Simulation summary

r2SCAN+rVV10 run on bare Cu(111), full inhibitor layer of butylamine (bound by BuNH2 → C4H10N* + ½ H2), 1.48 nm² cell, 6.1 molecules per nm² (remark: the full layer is unfavourable at 200 °C and 100 Pa) finished: widest opening diameter with the most weakly bound molecule removed = 3.3 angstrom, fraction of the surface shadowed by the molecules' van der Waals spheres = 0.98, largest pinhole diameter = 0.4 angstrom, mean molecular height above the surface, measured to the topmost atom = 7.5 angstrom
rev-vdW-DF2 on r2SCAN+rVV10 geometries run on isolated CO molecule on unsupported graphene with a V6 pore (one hexagon removed) lined by 6 N atoms in place of C (remark: r2SCAN+rVV10 missed its lab check on the few such cases measured) finished: adsorption energy E_ads in the physisorbed state (negative when bound) = -0.199 eV
scalar-relativistic r2SCAN run on an isolated pair of neutral Mn and Ta atoms, lowest electronic state found, the interaction energy over the bare nuclei's repulsion (remark: not checked against measurements) finished: screening function of the repulsive pair potential at 0.7 Å = 0.0176, screening function of the repulsive pair potential at 0.8 Å = 0.0111, screening function of the repulsive pair potential at 0.9 Å = 0.00706
ωB97M-V//r2SCAN+rVV10 run on amorphous SiO₂ (4.1 OH/nm²), etch step (*O)SiF3 + HF(g) + HF(g) → *OH + HF(g) + SiF4(g) (HF breaking the last Si-O back bond, with a second HF as the proton's relay; once the site has reacted with 2 HF), at a site where one Si atom starts bonded to F at 1.56, F at 1.57, F at 1.57, O at 1.60 Å, 1.45 nm² cell (remark: r2SCAN+rVV10 missed its lab check on barriers; a higher saddle may lie on the way; one patch of a glass that a learned potential made; one site of one small amorphous model; the surface is metastable, as it has a lower form) finished: reaction barrier with respect to the adsorbed reactant = 1.03 eV, relative energy of the transition state, with the separated reactants as zero = 0.10 eV, reverse activation energy from the adsorbed products = 0.85 eV
transition-state theory on r2SCAN-D4//PBE0-D3(BJ) run on the gas-phase reaction Te(OEt)2 + H2O → Te(OH)(OEt) + EtOH (remark: not checked against measurements; the barrier from the reactants' complex may be much higher) finished: log10 of the effective first-order rate constant in s⁻¹ for 100 Pa of coreactant at 200 °C = -2.3, log10 of the effective first-order rate constant in s⁻¹ for 100 Pa of coreactant at 300 °C = -1.5, log10 of the effective first-order rate constant in s⁻¹ for 100 Pa of coreactant at 400 °C = -0.9
harmonic transition-state theory on optB88-vdW//rev-vdW-DF2 run on H loss from cyclo[C(CH₂CH₃)CH₂CH₂CHCHCH]* to the surface, giving cyclo[C(CH₂CH₃)CH₂CHCHCHCH]* + H*, on Mo(111) (remark: the same calculation in rev-vdW-DF2 missed its lab check on barriers) finished: log10 k_fwd (s⁻¹) at 200 °C = 10.4, log10 k_fwd (s⁻¹) at 300 °C = 10.8, log10 k_fwd (s⁻¹) at 400 °C = 11.2, log10 of the reverse rate constant in s⁻¹ at 300 °C, per site at unit coverages = 7.5, log10 of the reactive sticking coefficient at 300 °C = 0.0
rev-vdW-DF2 run on epitaxial Nb strained to the in-plane lattice of Os(0001) (remark: the same calculation in r2SCAN+rVV10 missed its lab check on wetting; the program warned about an electronic state) finished: binding energy per atom of the first monolayer relative to free atoms (positive = bound) = 7.45 eV
r2SCAN on r2SCAN+rVV10 geometries run on bare Al(111) slab, surface Al atom (bonded to 9 Al, and to C of the adsorbate; 0.1 Å above the adsorbate-free surface's top heavy atom) beside the adsorbed product of the step Mo(CO)6 → Mo(CO)5* + CO*, coverage 0.91 per nm² (remark: the product may have lower forms) finished: ground-state Bader charge of Al = 0.61 e, final-state Bader charge of Al, including the core-hole charge = -0.72 e
HSE06 (relaxed in HSE06) run on an O vacancy holding two H in amorphous In-Ga-Zn oxide (In:Ga:Zn = 1:4:1), mean over sites, Fermi level at the conduction band minimum, against ½O2 and ½H2 (remark: a learned potential made the glass; not checked against measurements) finished: ΔEf (charge +2) = 3.72 eV, ΔEf (charge 0) = 4.01 eV
ωB97X-D3(BJ) run on gaseous Hf(NH2)2(NMe2), name: diamido(dimethylamido)hafnium finished: length of the shortest bond between central Hf and ligand N = 2.030 angstrom, maximum centre-to-ligand Hf–N distance = 2.047 angstrom, N–Hf–N angle = 120 deg
HSE06 on r2SCAN geometries run on a-InGaZnO₄ (low density, 4.75 g/cc), O atom (neighbours Ga at 1.78 Å (which has 4 O), Ga at 1.79 Å (3 O); 2.83 Å from the defect) at interstitial H (charge -1; as H on metal; nearest metals Ga at 1.6 Å, Ga at 3.3 Å, Zn at 3.5 Å, Zn at 3.5 Å and Ga at 3.6 Å) (remark: such values missed their lab check; a learned potential made the glass; usually not the lowest form at this charge; includes a lasting rearrangement of the glass; the sign means little, as η is near 1) finished: ¹⁷O quadrupolar coupling constant C_Q = 5.34 MHz, asymmetry ηQ of the quadrupole coupling tensor = 0.91
r2SCAN run on amorphous ternary oxide containing indium and zinc in a mole ratio of 5 to 1, O atom (bonded to 2 In and 2 Zn; 3.85 Å from the defect) at interstitial H (charge -1; as H on metal; nearest metals In at 1.9 Å, In at 2.0 Å, In at 2.2 Å, In at 3.2 Å and Zn at 3.3 Å) (remark: not checked against measurements; a learned potential made the glass; usually not the lowest form at this charge; without the cell's charged background, about 0.2 eV higher per unit of positive charge; with the core hole its sign may differ) finished: initial-state O 1s binding energy relative to the average for oxygen in the defect-free film = -0.17 eV, ΔEB(O 1s, initial state) with respect to the same site in the defect-free cell = -0.24 eV